DFT results

According to SCAN, V4C2InSn in P-6m2 (remark: doubtful: it includes the strain energy of another functional's geometry) has an enthalpy of formation of -0.42 eV/atom.
According to WC, LaInHgSe3 in Cmcm has an enthalpy of formation of -1.01 eV/atom.
According to hybrid DFT (HSE06), lithium hexafluorohafnate in P312 (remark: doubtful: it includes the strain energy of another functional's geometry) has an enthalpy of formation of -3.57 eV/atom.
According to DFT (PBEsol), Ga2Al3AsSb4 in Cm has an enthalpy of formation of -0.15 eV/atom.
According to r²SCAN+rVV10, Zr2HfS2Se4 in P3m1 has an enthalpy of formation of -1.67 eV/atom.
At the MS-PBEl level, TiCoPtAl in P4_222 shows an enthalpy of formation of -0.74 eV/atom.
At the DFT (r2SCAN) level, Tl2TeO2F4 in I4/m shows an enthalpy of formation of -1.76 eV/atom.
At the DFT (PBEsol) level, K2SCl4I2 in I4/mmm shows an enthalpy of formation of -0.95 eV/atom.
At the DFT (PBEsol) level, Hf2CrMn in Fm-3m shows an enthalpy of formation of 0.03 eV/atom.
At the rev-vdW-DF2 level, SnPt2S2Se4 in P3m1 shows an enthalpy of formation of -0.40 eV/atom.
At the MACE-MPA-0 (machine-learned potential) level, Ti2S2TeSe in Pmc2_1 (remark: doubtful: it includes the strain energy of another functional's geometry) shows an enthalpy of formation of -1.10 eV/atom.
At the DFT (r2SCAN) level, ScIrRh2 in P4/mmm shows an enthalpy of formation of -0.66 eV/atom.
At the DFT (PBEsol) level, TbTlS2 in R-3m shows an enthalpy of formation of -1.48 eV/atom.
At the PET-OMat-S (machine-learned potential) level, V2CrMo in P4/mmm shows an enthalpy of formation of -0.06 eV/atom.
According to DFT-LDA, W4Pd in Fmmm (remark: doubtful: it includes the strain energy of another functional's geometry) has an enthalpy of formation of 0.06 eV/atom.
At the DFT (PBEsol) level, AsSeO in I4/mmm shows an enthalpy of formation of -0.40 eV/atom.
According to BLYP, Pd4Zn3Al in I4/mmm (remark: doubtful: it includes the strain energy of another functional's geometry) has an enthalpy of formation of -0.53 eV/atom.
According to DFT-LDA, InAlSe2 in I-42d has an enthalpy of formation of -0.56 eV/atom.
At the DFT (r2SCAN) level, CuAgHgSiS4 in I-4 shows an enthalpy of formation of -0.46 eV/atom.
At the RPA@r²SCAN level, Hf2FeIn in P4/mmm (remark: doubtful: it includes the strain energy of another functional's geometry) shows an enthalpy of formation of -0.17 eV/atom.
At the DFT (r2SCAN) level, NbGeW2Si2 in Amm2 shows an enthalpy of formation of 0.15 eV/atom.
According to DFT (PBEsol), ZnZr4In5 in P4/mmm has an enthalpy of formation of -0.26 eV/atom.
According to WC, Ba2MgAg3Sn4 in P-4m2 (remark: doubtful: it includes the strain energy of another functional's geometry) has an enthalpy of formation of -0.46 eV/atom.
According to PET-OMat-S (machine-learned potential), Ni2TaAl in P4/mmm has an enthalpy of formation of -0.43 eV/atom.
In experiments on SnS2 (P-3m1), the formation enthalpy is -167 kJ/mol (298 K). According to DFT (PBEsol), SnS2 in Fd-3m has an enthalpy of formation of -0.57 eV/atom.
According to hybrid DFT (HSE06), Rh2TiGe in Fm-3m has an enthalpy of formation of -0.88 eV/atom.
According to rMS-RPBEl, In3AlN3As in P3m1 (remark: doubtful: it includes the strain energy of another functional's geometry) has an enthalpy of formation of 0.04 eV/atom.
At the r²SCAN+rVV10 level, BaCu3Si in P4/nmm shows an enthalpy of formation of -0.13 eV/atom.
According to DFT-LDA, CaFeNiSi2 in F222 (remark: doubtful: it includes the strain energy of another functional's geometry) has an enthalpy of formation of -0.68 eV/atom.
According to PET-MAD-S 1.6 (machine-learned potential), Sr4Cd3Ga in Pmm2 has an enthalpy of formation of -0.34 eV/atom.
At the RPA@r²SCAN level, Ca3MoO6 in C2/m shows an enthalpy of formation of -2.82 eV/atom.
According to DFT (r2SCAN), Ni5AuAgIn5 in Cm (remark: doubtful: it includes the strain energy of another functional's geometry) has an enthalpy of formation of -0.12 eV/atom.